Computed values

| crystal | system | theory | remark | result |
|---|---|---|---|---|
| one Mg atom on free-standing graphene with a divacancy | where it lands | r2SCAN+rVV10 | this method missed its lab check | normal distance to the central plane of the 2D layer 1.55 angstrom |
| one Bi atom on defect-free freestanding single-layer 1H-NbS$_{2}$ | at the transition state for passing through | rev-vdW-DF2 | - | normal distance to the central plane of the 2D layer 0.86 angstrom; electrons lost by Bi according to Bader charge analysis 0.75 e; local magnetic moment on the Bi atom from Hirshfeld partitioning 0.00 μB; net spin moment 0 μB; shortest bismuth–sulfur distance 2.42 angstrom; shortest bismuth–niobium distance 2.77 angstrom |
| lone platinum atom on a free-standing one-layer 1H-NbS$_{2}$ membrane with one vacant S column (two S atoms missing) | at the transition state for passing through | rev-vdW-DF2 | - | normal distance to the central plane of the 2D layer 0.00 angstrom; electrons lost by Pt according to Bader charge analysis -0.88 e; local magnetic moment on the Pt atom from Hirshfeld partitioning 0.00 μB; net spin moment 0 μB; shortest platinum–niobium distance 2.43 angstrom; E$_{def}$(sheet) 1.05 eV |
| lone palladium (Pd) atom on free-standing pristine monolayer h-BN, lattice stretched 4% in both in-plane directions | where it lands | r2SCAN+rVV10 | this method missed its lab check | normal distance to the central plane of the 2D layer 2.03 angstrom |
| one Ga atom on defect-free freestanding single-layer 1H-TaS$_{2}$ | where it lands | rev-vdW-DF2 | the same calculation in r2SCAN+rVV10 missed its lab check | normal distance to the central plane of the 2D layer 3.47 angstrom |
| one potassium atom on free-standing graphene with a six-atom hole (one ring) whose 6 rim atoms each carry one fluorine atom | where it lands | r2SCAN+rVV10 | this method missed its lab check | normal distance to the central plane of the 2D layer 2.58 angstrom |
| one Pd atom on a free-standing 1H-WSe$_{2}$ sheet missing one complete WSe_6 trigonal prism | at its deepest site | r2SCAN+rVV10 | - | normal distance to the central plane of the 2D layer 0.00 angstrom; electrons lost by Pd according to Bader charge analysis -0.42 e; local magnetic moment on the Pd atom from Hirshfeld partitioning 0.19 μB; net spin moment 2 μB; shortest palladium–tungsten distance 2.70 angstrom |
| one W atom on free-standing pristine monolayer 1H-WS2 | at the transition state for passing through | r2SCAN+rVV10 | - | normal distance to the central plane of the 2D layer 0.39 angstrom; electrons lost by W according to Bader charge analysis 0.98 e; local magnetic moment on the W atom from Hirshfeld partitioning 0.00 μB; net spin moment 0 μB; shortest tungsten–sulfur distance 2.25 angstrom; d$_{min}$(W-W) 2.43 angstrom |
| lone gold atom on a free-standing one-layer 1H-WSe$_{2}$ membrane with one vacant Se column (two Se atoms missing) | at the transition state for passing through | r2SCAN+rVV10 | - | normal distance to the central plane of the 2D layer 1.25 angstrom; electrons lost by Au according to Bader charge analysis -0.54 e; local magnetic moment on the Au atom from Hirshfeld partitioning 0.03 μB; net spin moment 1 μB; shortest gold–tungsten distance 2.57 angstrom; E$_{def}$(sheet) 4.04 eV |
| one Ni atom on free-standing pristine monolayer 1T-PtSe2 | at the transition state for passing through | r2SCAN+rVV10 | - | normal distance to the central plane of the 2D layer 0.00 angstrom; electrons lost by Ni according to Bader charge analysis 0.55 e; local magnetic moment on the Ni atom from Hirshfeld partitioning 0.85 μB; net spin moment 0 μB; shortest nickel–selenium distance 2.26 angstrom; shortest nickel–platinum distance 2.34 angstrom |
| W adatom on free-standing graphene with a 21.8° tilt grain boundary of pentagon-heptagon pairs | at the transition state for passing through | r2SCAN+rVV10 | - | normal distance to the central plane of the 2D layer 0.24 angstrom; electrons lost by W according to Bader charge analysis 1.78 e; local magnetic moment on the W atom from Hirshfeld partitioning 0.91 μB; net spin moment 0.89 μB; shortest tungsten–carbon distance 1.93 angstrom; E$_{def}$(sheet) 11.47 eV |
| Ru adatom on a free-standing 1T-HfSe$_{2}$ monolayer with a nearest-neighbour Se divacancy across the layer, one vacancy in the top and one in the bottom face | where it lands | r2SCAN+rVV10 | this method missed its lab check | normal distance to the central plane of the 2D layer 1.51 angstrom |